1. (331)-oriented Be₂₆SbSe₂₇ surface (F4̄3m, cubic): r²SCAN surface energy 0.48 J/m2
2. ScTeSe2 (Cmcm): r²SCAN+D4 net moment 0.00 μB/atom